Simulation summary

compound & space group & system & experiment & functional & remark & result \\
\hline
reaction Ti(CH3NCH2)(N(CH3)2)* → Ti(N(CH3)2)* + CH3NCH2* on N/Ti-terminated TiN(100) & - & - & - & optB88-vdW//rev-vdW-DF2 & this method puts whole depositions too far uphill & ΔE$_r$ (each adsorbed species calculated separately) 2.09 eV \\
In-Ga-Zn oxide (amorphous, 10:1:1 metal atomic ratio) & - & O vacancy (charge +1; the missing O was bonded to 2 Ga and 1 Zn; nearest metals Ga at 1.8 Å, Ga at 1.9 Å, Zn at 2.1 Å, Ga at 3.2 Å and In at 3.5 Å) & - & r2SCAN & not checked against measurements; a learned potential made the glass; it may ionize in a larger cell; this form is never the stable one in HSE06 & rms width of the whole ESR spectrum from In, Ga and H hyperfine coupling 46.4 mT; overall ESR hyperfine broadening from In, Ga and H nuclei (standard deviation σ, single dominant nucleus excluded) 37.2 mT; normalized participation ratio of the spin density (~180-atom cell) 0.069 \\
amorphous In-Zn oxide (In:Zn = 1:1) & - & O atom (bonded to 3 In and 1 Zn; 2.70 Å from the defect) at an O vacancy holding one H (charge +1; as H on metal; the missing O was bonded to 3 In and 1 Zn; nearest metals Zn at 2.0 Å, In at 2.2 Å, In at 2.2 Å, In at 2.7 Å and Zn at 3.3 Å) & - & HSE06 on r2SCAN geometries & such values missed their lab check; a learned potential made the glass; the sign means little, as η is near 1 & ¹⁷O QCC (C_Q) -1.56 MHz \\
the aqueous oxidation of the Si-Ge bond of Si(OH)3-GeH3 (a cluster model of SiGe) by HO2⁻ & - & 3 further explicit waters, etchant at 1 mol/L, multistep oxidation & - & ωB97M-V/SMD//B3LYP-D4 & this method missed its lab check & electronic energy of the pre-reaction complex with respect to the separated reactants -79.5 kJ/mol; electronic energy of the first transition state (Si-O bond formation) relative to the separated reactants -54.3 kJ/mol; ΔE$_{elec}$ of the intermediate (adduct) vs. separated reactants -74.5 kJ/mol; electronic energy of the second transition state relative to the separated reactants (Ge-O forms, Si-Ge breaks, O-O breaks and H transfer) -47.6 kJ/mol; relative electronic energy of the product complex (separated reactants set to zero) -547.8 kJ/mol \\
β-phase Si$_3$N$_4$(0001) covered by 6.0 OH and 6.0 NH per nm² & - & reaction O-H* + Ru(tmm)(CO)3 → O-Ru(CO)3(tmm·H)* (Ru(tmm)(CO)3 = tricarbonyl(trimethylenemethane)ruthenium) at a full inhibitor layer of (dimethylamino)trimethylsilane (bound by SiMe3(NMe2) + H* → SiC3H9* + C2H7N; 2.0 per nm²), less one molecule per cell,, at a gas pressure of 10 Pa, in a 1.50 nm² simulation cell & - & transition-state theory on optB88-vdW//r2SCAN+rVV10 & not checked against measurements; the product can fall back, so it assumes a further step that takes 1 s; the slab has a lower form; with estimated vibrations & common logarithm of the net per-site reaction rate in s⁻¹ at 150 °C, competition from other reactions ignored -7.0; common logarithm of the net per-site reaction rate in s⁻¹ at 250 °C, competition from other reactions ignored -7.3; common logarithm of the net per-site reaction rate in s⁻¹ at 350 °C, competition from other reactions ignored -8.4 \\
hydroxylated α-Al$_2$O$_3$(0001) (15.3 bridging OH/nm²) & - & band of the O-H stretch of OH bonded to two Al (the lower in wavenumber of 2 such; one mode per cell) at the reacting site before the step O-H* + O-HfCl3* → (O)2HfCl2* + HCl (earlier: HfCl4 binds at O-H and loses Cl as HCl), 1.4 nm² supercell & - & PBEsol & not checked against measurements; rough, from few k-points & infrared intensity per cell, sum of the two in-plane polarizations 28 km/mol \\
amorphous SiO$_2$ surface bearing 4.1 OH groups per nm² & - & reaction O-H* + MoO2Cl2 → O-MoO2Cl* + HCl at a full inhibitor layer of butylphosphonic acid (bound by BuPO3H2 + OH* → PC4H10O3* + H2O; 3.4 per nm²), less one molecule per cell,, at a gas pressure of 10 Pa, in a 1.45 nm² simulation cell & - & transition-state theory on ωB97M-V//r2SCAN+rVV10 & not checked against measurements; an unconfirmed saddle; one patch of a glass that a learned potential made; the slab has a lower form; with estimated vibrations & log10 of the forward rate constant from the adsorbed state (s⁻¹) at 400 °C 5.1 \\
Ge(001) surface with a 2×1 surface unit cell and H termination & - & reaction H* + H* → H2(g) (recombinative desorption) at the two atoms of one dimer (Ge-H and Ge-H), surface cell area 2.56 nm² & - & r2SCAN+rVV10 & - & d(H–H) at the TS (bond formed) 0.95 angstrom; transition-state interatomic distance of the Ge–H bond broken in the reaction, smaller of two values 1.84 angstrom; transition-state interatomic distance of the Ge–H bond broken in the reaction, larger of two values 1.96 angstrom; lower bound on the size of the imaginary frequency along the reaction coordinate at the TS 894 cm-1 \\
gas-phase ion-pair formation e⁻ + SnH(OMe) → Sn(OMe)⁺ + H⁻ + e⁻ & - & - & - & PBE0-D3(BJ)//ωB97X-D3(BJ) & not checked against measurements & thermochemical threshold E$_{th}$(0 K) 8.45 eV \\
electron-induced dipolar dissociation of gaseous AsO$_2$Br into O⁻ and AsOBr⁺ & - & - & - & r2SCAN-D4//ωB97X-D3(BJ) & not checked against measurements & thermochemical threshold E$_{th}$(0 K) 11.83 eV \\
rearranged form of bare monoclinic HfO2(001), after replacing 0.9 O per nm² by S & - & surface unit cell of 1.05 nm² & - & rev-vdW-DF2//r2SCAN+rVV10 & - & shift of the vacuum level from the unmodified surface, relative to the potential deep in the slab 0.12 eV \\
reaction of [MoO$_4$]²⁻ with C$_2$H$_6$O$_2$ in water to give [MoO$_3$(C$_2$H$_4$O$_2$)]²⁻ and H$_2$O & - & ligand, in any protonation state: ethylene glycol & - & DLPNO-CCSD(T)/CBS//B3LYP-D4 plus ωB97M-V/SMD solvation with no outer waters & not checked against measurements, and ωB97M-V/SMD's mean absolute error on binding constants is 8.1 log units & decadic logarithm of K$_{eq}$ at 25 °C -5.5 \\
GaEt3 adsorbed on amorphous InGaZnO4 with 6.9 OH per nm² & - & adsorbed without dissociation, 0.86/nm² & - & r2SCAN+rVV10 & one small patch, and a learned potential made the glass; the surface is metastable, as it has a lower form & adsorbate net charge from Bader analysis -0.06 e; adsorbate-induced shift of the vacuum level 0.25 eV \\
Si & - & yttrium substitutional (Y$_{Si}$), ground-state configuration in each charge state & - & HSE06 & - & ΔE$_f$ (q = -1, E$_F$ = E$_{VBM}$) at a hydrostatic volume change ΔV/V$_0$ = -1.5% 84 meV; ΔE$_f$ (q = -1, E$_F$ = E$_{VBM}$) at a hydrostatic volume change ΔV/V$_0$ = +1.5% -90 meV; ΔE$_f$ at -2% biaxial strain in the (001) plane, lowest-energy defect orientation, q = -1, E$_F$ = E$_{VBM}$ -16 meV; ΔE$_f$ at +2% biaxial strain in the (001) plane, lowest-energy defect orientation, q = -1, E$_F$ = E$_{VBM}$ -376 meV; formation energy at -1% strain under [110] uniaxial stress relative to the unstrained crystal, charge state -1, energetically most favourable orientation, Fermi level at the valence band maximum -60 meV; formation energy at +1% strain under [110] uniaxial stress relative to the unstrained crystal, charge state -1, energetically most favourable orientation, Fermi level at the valence band maximum -93 meV \\
TaHF⁻ + H dissociation channel of isolated TaH$_2$F⁻ & - & - & - & ωB97M-V//ωB97X-D3(BJ) & not checked against measurements; a ground state's spin is unsure & ΔE$_{diss}$(0 K) 2.82 eV \\
model 2 of the SiO$_2$/Si(110) interface & - & O atom (bonded to 2 Si at 1.61 to 1.68 Å with an angle of 152°; 3.5 Å from the defect's centre; at the interface) at a Si dangling bond (backed by three Si, a centre of the Pb family) (charge -1; 0.9 Å into the Si from the interface) in a stack & - & r2SCAN ΔSCF on HSE06 geometries & atoms' shifts narrowly missed their lab check; one small model of the interface & ΔBE(O 1s) vs. the interior mean of defect-free amorphous SiO$_2$ -1.53 eV \\
gas-phase reaction Sn(SMe)4 → Sn(SMe)3 + SMe & - & - & - & a collision-limit estimate on r2SCAN-D4//PBE0-D3(BJ) & not checked against measurements & log10 of an upper bound on the high-pressure rate constant in s⁻¹ at 200 °C -8.3; log10 of an upper bound on the high-pressure rate constant in s⁻¹ at 300 °C -3.4; log10 of an upper bound on the high-pressure rate constant in s⁻¹ at 400 °C 0.1 \\
pristine NiAl(110) & - & Si atom (in Cl2HSi; bonded to H and 2 Cl, and to Ni of the surface) of reacted SiHCl3 (split into Cl2HSi (on Ni) and Cl (on Al and Ni)), 1.08 nm⁻² coverage & - & PBEsol ΔSCF on r2SCAN+rVV10 geometries & its lab check passed, but had no case like this; other products may be lower & Si 2p3/2 core-level binding energy (CLBE, Fermi-level reference, aligned to one measured peak) 100.99 eV \\
CsCl-type RhZn & - & - & - & PBEsol & not checked against measurements & ρλ at constant λ 7.20 ×10⁻¹⁶ Ω m² \\
an isolated pair of neutral Be and Ta atoms & - & lowest electronic state found, relative to the separate atoms & - & scalar-relativistic Hartree-Fock & not checked against measurements; lacks spin-orbit coupling, which matters here & V(r = 1.3 Å) 12.22 eV; V(r = 1.4 Å) 8.915 eV; V(r = 1.5 Å) 6.535 eV; V(r = 1.6 Å) 4.465 eV; V(r = 1.8 Å) 1.805 eV; V(r = 2 Å) 0.376 eV \\
CH$_2$C/Ru(10$\bar{1}$1) & - & - & - & RPBE//rev-vdW-DF2 & the same calculation in rev-vdW-DF2 missed its lab check & energy of formation from CH$_4$(g) and H$_2$(g) 1.93 eV \\
bare W(110) surface & - & reaction [S]* + HfCp2Cl2 → Cl* + [S]Hf(C5H5)2Cl* (HfCp2Cl2 = dichlorobis(cyclopentadienyl)hafnium) at a full inhibitor layer of butanethiol (bound by BuSH → C4H9* + S* + ½ H2; 2.7 per nm²), 1.48 nm² surface unit cell & - & r2SCAN+rVV10 & not checked against measurements; from a constrained structure, not a true saddle & transition-state energy relative to the separated reactants 0.46 eV; energy barrier with respect to the adsorbed state 1.36 eV \\
β-brass (CuZn) & Pm$\bar{3}$m & - & a = 2.959 Å (β' (B2), stable below about 450 °C) & r2SCAN & - & lattice constant a 2.9185 angstrom \\
o-ZrO$_2$ (Pca2₁, polar) & - & (111) film, -3% biaxial strain, homogeneous switching with exchange of the polar and spacer layers & - & r2SCAN+rVV10 & not checked against measurements; the path passes a structure below both polar states & ferroelectric switching barrier 22.8 meV per formula unit \\
RhAl & Pm-3m & interstitial Al & - & LAK + defect scattering theory & not checked against measurements; a host atom left its site as it relaxed & Δρ$_0$/c in the dilute limit 27.2 μΩ cm per at.% \\
In-Ga-Zn oxide (amorphous, 1:4:1 metal atomic ratio) & - & O atom (of a hydroxyl; neighbours Ga at 1.85 Å (which has 4 O), In at 2.11 Å (5 O); H at 1.020 Å; 1.02 Å from the defect) at interstitial H (charge +1; as a hydroxyl; nearest metals In at 2.4 Å, Ga at 2.5 Å, Ga at 2.6 Å, Ga at 2.8 Å and Ga at 3.0 Å) & - & LAK ΔSCF on r2SCAN geometries & a learned potential made the glass; without the cell's charged background, about 0.2 eV higher per unit of positive charge & O 1s chemical shift in binding energy, referenced to the average of all O sites in the defect-free film 1.27 eV \\
CH$_2$C(CH$_2$)NH$_2$_ad → CH$_2$C(CH$_2$)NH_ad + H_ad on δ-Ni$_2$Si (100) (Ni-terminated, axes b < a < c) & - & - & - & rev-vdW-DF2 & - & breaking N-H bond distance at the TS 1.53 angstrom; ν‡ (magnitude of the imaginary frequency, fixed slab) 1162 cm-1; net atomic Bader charges summed over the adsorbate in the transition state -0.39 e; ZPE(TS) − ZPE(reactant state) -0.23 eV \\
elementary step MoO(CH$_2$CHCH$_2$)* + * → Mo(CH$_2$CHCH$_2$)* + O* on Mo(110) & - & - & - & rev-vdW-DF2 & this method missed its lab check & activation energy from the adsorbed reactant 0.87 eV \\
B at the Cu/TiN coincidence phase boundary with (111) planes facing each other and N-terminated TiN & - & substituting for Cu 0.4 Å from the interface plane, towards the TiN, one solute atom per 0.66 nm², matched at 4:3 surface cells, rotated by 30°, TiN strained by -2.4% and -2.4% & - & r2SCAN & not checked against measurements; an idealized interface, with no sites tried inside the TiN; the solute relaxes over 1 Å off that site & E$_{seg}$ relative to an interstitial site in bulk Cu (negative if bound) -1.48 eV \\
gas-phase reaction Ru(hfac)2(CO)2 → Ru(hfac)2(CO) + CO & - & hfac: hexafluoroacetylacetonate & - & r2SCAN+rVV10//PBE0-D3(BJ) & the same calculation in ωB97M-V missed its lab check & 298 K enthalpy of reaction 204.0 kJ/mol \\
isolated Rh⁰–Au⁰ atom pair & - & lowest state found, impact parameter b = 0, vs. E$_{cm}$ & - & scalar-relativistic r2SCAN & not checked against measurements & r$_{min}$ at 1 eV 1.948 angstrom; r$_{min}$ at 3 eV 1.863 angstrom; r$_{min}$ at 10 eV 1.692 angstrom; r$_{min}$ at 30 eV 1.480 angstrom; r$_{min}$ at 100 eV 1.217 angstrom; r$_{min}$ at 300 eV 0.976 angstrom \\
a free-standing (001) film of 6 cation layers cut from tetragonal (P42/nmc) Hf0.5Zr0.5O2 & - & indexed on a 3.6 × 3.6 × 5.2 Å cell, Hf and Zr in alternate planes, with 2 HF taken up on each face per 26 Å² cell & - & one-shot HSE06 on r2SCAN+rVV10 orbitals and geometries & not checked against measurements; it may have no barrier to the lower form; only metastable & surface formation energy (mean of both faces, relative to the crystal and free HF at 0 K) -0.47 J/m2; relative energy ΔE taking the bulk m-phase (P21/c) and isolated HF at 0 K as zero 0.9 meV per cation; average adsorption energy E$_{ads}$ per HF molecule, referenced to the clean slab (negative if favourable) -1.412 eV \\